{"compound": "Nb2CuSi2", "space_group": "Immm", "method": "PBEsol", "volume [Å³/atom]": 14.3}